DFT results

Calculations on Br2 Se4 (C2) with diffusion Monte Carlo on cohesion (with LDA's fixed nodes, against r²SCAN+rVV10) yield a DMC correction to E_coh of -0.24 eV per atom.
With r²SCAN, we obtain for FeCo2Pd2Pt (Cmmm) a bulk elastic modulus of 188 GPa.